Q: What does r2SCAN molecular dynamics give for a recoiling Sb atom in GaSb (space group F-43m) (bonded to 4 Ga, 144-atom cell at 0 K, kicked along [0.32 -0.48 1], 26° from pointing at a bonded neighbour, on a line that passes 1.2 Å from the Ga atom 2.4 Å ahead, one trajectory after a recoil of 11.9 eV)?
A: The kinetic energy of the struck atom (at 7.81 fs) is 11.28 eV, the kinetic energy of the struck atom (at 10.47 fs) is 10.74 eV, the kinetic energy of the struck atom (at 16.02 fs) is 9.06 eV, the kinetic energy of the struck atom (at 25.61 fs) is 5.48 eV, the kinetic energy of the struck atom (at 33.56 fs) is 3.69 eV and the kinetic energy of the struck atom (at 52.68 fs) is 2.25 eV.